Calculated properties

According to GGA-PBEsol, SeTeZn2 in R3m, No. 160 (+2% (0001) biaxial strain) (remark: without LO-TO splitting) has a highest Γ-point phonon frequency of 211 cm⁻¹.
According to GGA-PBEsol, V2In in I4/mmm has a lowest optical phonon frequency at Γ (imaginary shown as negative) of 163.2 cm⁻¹, a phonon-limited basal-plane resistivity at 300 K of 11.57 micro-ohm cm, a phonon resistivity ρ_ph parallel to c at T = 300 K of 77.96 micro-ohm cm, an electron-phonon interaction constant lambda of 0.256 and a mean free path of electrons at 300 K of 7.585 nm.